{"compound": "C2Hf2NZr", "space_group": "P3m1, no. 156", "system": "-1.2% biaxial strain in the (0001) plane", "method": "PET-OMat-S (machine-learned potential)", "E_strain [meV atom⁻¹]": 5.744, "average in-plane stress (tensile positive) [GPa]": -6.274}
{"compound": "AlInN3Sc", "space_group": "I4mm, no. 107", "system": "+1.5% biaxial strain in the (001) plane", "method": "LDA", "E_strain [meV atom⁻¹]": 5.139, "average in-plane stress (tensile positive) [GPa]": 5.104}
{"compound": "V6PN2", "space_group": "P-31m", "system": "+6.75% shear strain between [11-20] and [1-100]", "method": "MACE-MPA-0 (machine-learned potential)", "E_strain [meV atom⁻¹]": 9.381, "shear stress σ_s [GPa]": 3.745}
{"compound": "AlAs4Ga4Sb", "space_group": "Imm2, no. 44", "system": "-3.6% uniaxial strain along [001], other dimensions held", "method": "PBEsol", "E_strain [meV atom⁻¹]": 10.04, "uniaxial tensile stress (negative in compression) [GPa]": -3.702}
{"compound": "GaInSe4Tl2", "space_group": "P2/m, no. 10", "system": "+1% biaxial strain in the (001) plane", "method": "PBEsol", "E_strain [meV atom⁻¹]": 1.201, "average in-plane stress (tensile positive) [GPa]": 0.877}
{"compound": "Ni5Pd3", "space_group": "P2/m, no. 10", "system": "+0.75% shear strain between [100] and [010]", "method": "MEAM (force field)", "E_strain [meV atom⁻¹]": 0.177, "shear stress σ_s [GPa]": 0.598}
{"compound": "MnP-type FeP", "space_group": "Pnma", "system": "+2.25% shear strain between [010] and [001]", "method": "PET-OMat-S (machine-learned potential)", "E_strain [meV atom⁻¹]": 2.798, "shear stress σ_s [GPa]": 3.508}
{"compound": "CoMnNi2", "space_group": "Pmmm, no. 47", "system": "+1% uniaxial strain along [001], other dimensions held", "method": "MEAM (force field)", "E_strain [meV atom⁻¹]": 0.959, "uniaxial tensile stress (negative in compression) [GPa]": 2.676}
{"compound": "Al2As2Ga3Sb3", "space_group": "Imm2, no. 44", "system": "+1.8% shear strain between [001] and [010]", "method": "PET-MAD-S 1.6+D3(BJ) (machine-learned potential)", "E_strain [meV atom⁻¹]": 1.178, "shear stress σ_s [GPa]": 0.799}
{"compound": "Al3InN6Sc2", "space_group": "Cm, no. 8", "system": "-4.5% biaxial strain in the (001) plane, other dimensions held", "method": "PET-OMat-S (machine-learned potential)", "E_strain [meV atom⁻¹]": 73.95, "average in-plane stress (tensile positive) [GPa]": -28.60}
{"compound": "MoSi6W2", "space_group": "C222, no. 21", "system": "+2.4% biaxial strain in the (100) plane, other dimensions held", "method": "PET-OMAD-S (machine-learned potential)", "E_strain [meV atom⁻¹]": 23.74, "average in-plane stress (tensile positive) [GPa]": 11.14}
{"compound": "MoReSe4", "system": "two-dimensional crystal, +1.5% uniaxial strain along a shortest lattice vector", "method": "PET-MAD-S 1.6 (machine-learned potential)", "E_strain [meV atom⁻¹]": 0.961, "σ_2D (uniaxial, tensile positive) [N/m]": 0.631}
{"compound": "AgAu2N", "space_group": "P4/mmm, no. 123", "system": "+0.5% biaxial strain in the (001) plane", "method": "PBEsol", "E_strain [meV atom⁻¹]": 0.747, "average in-plane stress (tensile positive) [GPa]": 1.364}
{"compound": "Br3I3Rb2S", "space_group": "R3m, no. 160", "system": "+3% shear strain between [0001] and [1-100]", "method": "PBEsol", "E_strain [meV atom⁻¹]": 0.595, "shear stress σ_s [GPa]": 0.195}
{"compound": "cubic perovskite barium titanium oxide", "system": "-1.5% biaxial strain in the (001) plane", "method": "MACE-MPA-0 (machine-learned potential)", "E_strain [meV atom⁻¹]": 5.967, "average in-plane stress (tensile positive) [GPa]": -5.008}
{"compound": "PdPtSe4", "space_group": "P21/c, no. 14", "system": "+3% biaxial strain in the (001) plane", "method": "rev-vdW-DF2", "remark": "doubtful", "E_strain [meV atom⁻¹]": 10.55}
{"compound": "Hf3SSe7Ti", "system": "two-dimensional crystal, +4% biaxial strain in its plane", "method": "PET-MAD-S 1.6 (machine-learned potential)", "E_strain [meV atom⁻¹]": 29.34, "avg. in-plane σ_2D (tension > 0) [N/m]": 2.685}
{"compound": "LiNaSb2Se4", "space_group": "Pmm2, no. 25", "system": "+2% uniaxial strain along [001], other dimensions held", "method": "r2SCAN", "E_strain [meV atom⁻¹]": 1.117, "uniaxial tensile stress (negative in compression) [GPa]": 0.689}
{"compound": "SeSn3Te2", "space_group": "C2/m, no. 12", "system": "-1.6% uniaxial strain along [010]", "method": "PBEsol", "E_strain [meV atom⁻¹]": 1.286, "uniaxial tensile stress (negative in compression) [GPa]": -0.877}
{"compound": "Cr2Si6W", "space_group": "C222, no. 21", "system": "-1% biaxial strain in the (001) plane", "method": "MACE-MPA-0+D3(BJ) (machine-learned potential)", "E_strain [meV atom⁻¹]": 3.710, "average in-plane stress (tensile positive) [GPa]": -4.967}
{"compound": "MgO2Zn", "space_group": "P3m1, no. 156", "system": "+1.5% biaxial strain in the (0001) plane", "method": "PET-OMat-S (machine-learned potential)", "E_strain [meV atom⁻¹]": 3.190, "average in-plane stress (tensile positive) [GPa]": 2.716}
{"compound": "Ge2O6Sn", "space_group": "C2, no. 5", "system": "+2% biaxial strain in the (010) plane, other dimensions held", "method": "MACE-MPA-0 (machine-learned potential)", "E_strain [meV atom⁻¹]": 2.627, "average in-plane stress (tensile positive) [GPa]": 1.291}
{"compound": "Hf2Sn2TeS3Se4", "system": "sheet, +1% biaxial strain in its plane", "method": "PBEsol", "E_strain [meV atom⁻¹]": 1.898, "avg. in-plane σ_2D (tension > 0) [N/m]": 0.702}
{"compound": "GeNiPtSi", "space_group": "P21/m, no. 11", "system": "+2.25% shear strain between [001] and [010]", "method": "SevenNet-l3i5 (machine-learned potential)", "E_strain [meV atom⁻¹]": 0.419, "shear stress σ_s [GPa]": 0.416}
{"compound": "Ag2S (silver(I) sulfide)", "space_group": "Cmcm, no. 63", "system": "-1.2% biaxial strain in the (100) plane", "method": "PBE", "E_strain [meV atom⁻¹]": 0.827, "average in-plane stress (tensile positive) [GPa]": -0.565}
{"compound": "Al4As3Ga2Sb3", "space_group": "Cm, no. 8", "system": "-1.5% biaxial strain in the (100) plane", "method": "PBEsol", "E_strain [meV atom⁻¹]": 3.577, "average in-plane stress (tensile positive) [GPa]": -1.473}
{"compound": "HgSeTeZn", "space_group": "R3m, no. 160", "system": "-1% uniaxial strain along [11-20]", "method": "PET-OMAD-S+D3(BJ) (machine-learned potential)", "E_strain [meV atom⁻¹]": 0.446, "uniaxial tensile stress (negative in compression) [GPa]": -0.511}
{"compound": "GeO4Ti", "space_group": "P21/c, no. 14", "system": "-4.5% uniaxial strain along [100], other dimensions held", "method": "PBEsol", "E_strain [meV atom⁻¹]": 25.25, "uniaxial tensile stress (negative in compression) [GPa]": -17.65}
{"compound": "Al2FeLa3O9", "space_group": "P4/mmm, no. 123", "system": "-2% biaxial strain in the (001) plane", "method": "MACE-MPA-0 (machine-learned potential)", "E_strain [meV atom⁻¹]": 10.43, "average in-plane stress (tensile positive) [GPa]": -7.564}
{"compound": "Mg3Sb2", "space_group": "P-3m1", "system": "-0.75% biaxial strain in the (0001) plane", "method": "MACE-MPA-0+D3(BJ) (machine-learned potential)", "E_strain [meV atom⁻¹]": 0.789, "average in-plane stress (tensile positive) [GPa]": -0.674}
{"compound": "LiZnPO4 (lithium zinc phosphate)", "space_group": "I-4, no. 82", "system": "-1% uniaxial strain along [001]", "method": "PET-OMat-S (machine-learned potential)", "E_strain [meV atom⁻¹]": 0.165, "uniaxial tensile stress (negative in compression) [GPa]": -0.404}
{"compound": "As2GaIn2Sb", "space_group": "P3m1, no. 156", "system": "+3.6% shear strain between [1-100] and [0001]", "method": "PET-OMAD-S (machine-learned potential)", "E_strain [meV atom⁻¹]": 2.260, "shear stress σ_s [GPa]": 0.707}